r2SCAN run on SrCa2Te3O9 (P2_1, monoclinic) (remark: signs depend on the cell's orientation) finished: ions' part of the Pockels coefficient (r32) = -2.51 pm/V, ions' part of the Pockels coefficient (r22) = -1.16 pm/V, ions' part of the Pockels coefficient (r43) = -1.11 pm/V, ions' part of the Pockels coefficient (r63) = 0.99 pm/V, ions' part of the Pockels coefficient (r52) = 0.57 pm/V, ions' part of the Pockels coefficient (r61) = -0.73 pm/V